| Formula | System | Method | Remark | Minimum bond distance r_min(Zr–O) [Å] | Longest Zr–O bond length [Å] | Zirconium–nitrogen bond distance to the adsorbate [Å] |
|---|---|---|---|---|---|---|
| OH-terminated m-ZrO₂(-111) (4.5 bridging OH nm⁻²) | surface Zr atom (bonded to 6 O, and to N of the adsorbate; 1.5 Å below the adsorbate-free surface's top heavy atom; one of 2 alike) beside the adsorbed product of the step O-H* + Hf(NEtMe)4 → O-Hf(NEtMe)3* + HNEtMe, adsorption density 0.75 nm⁻² | r²SCAN+rVV10 | the product may have lower forms | 2.08 | 2.31 | 2.52 |